First-principles data

compound & space group & functional & remark & energy of mixing ΔE$_{mix}$ (reference states: MnNi$_5$Ga$_2$ and MnNi$_5$Al$_2$, both in space group I4/mmm) [meV per atom] \\
\hline
Mn2Ni10AlGa3 & Amm2 & DFT (r2SCAN) & doubtful: it includes the strain energy of another functional's geometry & -1.204 \\